Computed values

formula  space group  system  theory  remark  result
InGaZnO4  P2/m  S on O's site, with its cations ordered, on the O site with 1 Ga + 3 In neighbours at a mean 2.15 Å, net spin 1 μB at charge +5 and 0 μB at charge +4, in a metastable form at charge +4  DD-r2SCAN  it has rearranged away from the named sites; one charge is never the lowest (negative U); an unsure charge correction  (+4/+5) thermodynamic transition level above the valence band edge 0.82 eV; (+4/+5) thermodynamic transition level below the conduction band edge 3.26 eV
GaAs (F-43m) with 6.25% of the Ga atoms replaced by Sn (1.4×10²¹ cm⁻³)  -  periodic dopants in the neutral charge state, lattice vectors of the r2SCAN-relaxed undoped host, spin-orbit effects omitted  TASK on r2SCAN geometries  not checked against measurements; the sampled k-points may miss some valleys  penetration of the Fermi level into the conduction band of the impurity-free host with as many electrons in a uniform positive background 0.802 eV
Zn/O co-substituted zinc-blende AlN with cation-site Zn and anion-site O fractions of 2.08% and 2.08% respectively  -  zero stress, one Al47ZnN47O special quasirandom structure (SQS)  HSE06 on r2SCAN+rVV10 geometries  not checked against measurements  energy referenced to the wurtzite polymorph 50.9 meV per formula unit
gaseous W(CO)(N2)  -  name: carbonyl(dinitrogen)tungsten  binary-encounter-Bethe (BEB) theory on Hartree-Fock orbitals with an ωB97M-V threshold  not checked against measurements; Hartree-Fock's electronic state may differ from DFT's; a ground state's spin is unsure  total electron-impact ionization cross section Q_ion(8 eV) 0.229 Å²; total electron-impact ionization cross section Q_ion(10 eV) 0.826 Å²; total electron-impact ionization cross section Q_ion(12 eV) 1.82 Å²; total electron-impact ionization cross section Q_ion(15 eV) 3.09 Å²; total electron-impact ionization cross section Q_ion(20 eV) 5.11 Å²; total electron-impact ionization cross section Q_ion(30 eV) 8.25 Å²